Calculations on orthorhombic AuRuY [Imma, no. 74] with PET-OMat-S (machine-learned potential) yield a Voigt–Reuss–Hill shear modulus of 53.30 GPa, a polycrystalline Young's modulus (Hill) of 140.6 GPa, a Poisson's ratio νH in the Hill approximation of 0.319, an aggregate compressional wave velocity VP of 4.255 km s⁻¹, an aggregate shear-wave velocity VS of 2.193 km s⁻¹ and an elastic-constant Debye temperature TD of 272.4 K.
Calculations on monoclinic Al2InPSb2 [Cm, no. 8] with PET-OMat-S (machine-learned potential) yield a Voigt–Reuss–Hill shear modulus of 27.66 GPa, a polycrystalline Young's modulus (Hill) of 70.56 GPa, a Poisson's ratio νH in the Hill approximation of 0.275, an empirically predicted hardness HV of 4.177 GPa, an aggregate compressional wave velocity VP of 4.550 km s⁻¹ and an aggregate shear-wave velocity VS of 2.533 km s⁻¹.
Calculations on orthorhombic MgLi2Cl4 [Cmmm, no. 65] with PET-MAD-S 1.6+D3(BJ) (machine-learned potential) yield a Voigt–Reuss–Hill shear modulus of 19.82 GPa, a polycrystalline Young's modulus (Hill) of 48.49 GPa, a Poisson's ratio νH in the Hill approximation of 0.223, an aggregate compressional wave velocity VP of 4.967 km s⁻¹, an aggregate shear-wave velocity VS of 2.965 km s⁻¹ and an elastic-constant Debye temperature TD of 366.5 K.
With MACE-MPA-0 (machine-learned potential), we obtain for trigonal HgMn8Ta3 [P3m1, no. 156] a Voigt–Reuss–Hill shear modulus of 67.55 GPa, a polycrystalline Young's modulus (Hill) of 181.6 GPa, an elastic modulus C11 of 289.7 GPa, an elastic modulus C12 of 154.2 GPa, an elastic modulus C13 of 140.4 GPa and an elastic modulus C33 of 295.1 GPa.
With SevenNet-0 (machine-learned potential), we obtain for tetragonal PdWZr6 [I4/mmm, no. 139] a Voigt–Reuss–Hill shear modulus of 9.45 GPa, a polycrystalline Young's modulus (Hill) of 27.52 GPa, an elastic modulus C11 of 133.7 GPa, an elastic modulus C12 of 101.3 GPa, an elastic modulus C13 of 94.04 GPa and an elastic modulus C33 of 103.5 GPa.
Calculations on tetragonal Ga3PAs2 [I-4m2, no. 119] with DFT (PBEsol) yield a Voigt–Reuss–Hill shear modulus of 46.36 GPa, a polycrystalline Young's modulus (Hill) of 115.1 GPa, an elastic modulus C11 of 144.1 GPa, an elastic modulus C12 of 25.58 GPa and an elastic modulus C13 of 52.44 GPa.
Calculations on Sc4PtAu2Ga [R-3m] with PET-OMat-S (machine-learned potential) yield a Voigt–Reuss–Hill shear modulus of 33.53 GPa, a polycrystalline Young's modulus (Hill) of 90.57 GPa, an elastic modulus C11 of 151.9 GPa, an elastic modulus C12 of 85.32 GPa, an elastic modulus C13 of 67.59 GPa and an elastic modulus C33 of 164.4 GPa.
With MACE-MPA-0 (machine-learned potential), we obtain for PbGeTe6 [P4/mmm] a Voigt–Reuss–Hill shear modulus of 16.83 GPa, a polycrystalline Young's modulus (Hill) of 44.42 GPa, an elastic modulus C11 of 98.85 GPa, an elastic modulus C12 of 17.55 GPa, an elastic modulus C13 of 8.20 GPa and an elastic modulus C33 of 104.7 GPa.
Calculations on Cd7Se5Te2 [R3m] with Stillinger-Weber (force field) yield a Voigt–Reuss–Hill shear modulus of 26.40 GPa, a polycrystalline Young's modulus (Hill) of 67.17 GPa, an elastic modulus C11 of 85.05 GPa, an elastic modulus C12 of 31.31 GPa, an elastic modulus C13 of 29.31 GPa and an elastic modulus C33 of 92.21 GPa.
With DFT (PBEsol), we obtain for monoclinic AlRbP [C2/m, no. 12] (keeping the RbInP lattice) a Voigt–Reuss–Hill shear modulus of 11.27 GPa, a polycrystalline Young's modulus (Hill) of 26.52 GPa, a Poisson's ratio νH in the Hill approximation of 0.176, an aggregate compressional wave velocity VP of 3.189 km s⁻¹ and an aggregate shear-wave velocity VS of 1.999 km s⁻¹.
Calculations on Ba2Ca2Hg2AsPBi2 [Cm] with MACE-MPA-0+D3(BJ) (machine-learned potential) yield a Voigt–Reuss–Hill shear modulus of 20.78 GPa, a polycrystalline Young's modulus (Hill) of 53.42 GPa, a Poisson's ratio νH in the Hill approximation of 0.285, an aggregate compressional wave velocity VP of 3.133 km s⁻¹, an aggregate shear-wave velocity VS of 1.717 km s⁻¹ and an elastic-constant Debye temperature TD of 183.1 K.
Calculations on HfPtGe [Pnma] with DFT (r2SCAN) yield a Voigt–Reuss–Hill shear modulus of 87.95 GPa, a polycrystalline Young's modulus (Hill) of 229.1 GPa, a Poisson's ratio νH in the Hill approximation of 0.302, an aggregate compressional wave velocity VP of 4.584 km s⁻¹, an aggregate shear-wave velocity VS of 2.441 km s⁻¹ and an elastic-constant Debye temperature TD of 317.4 K.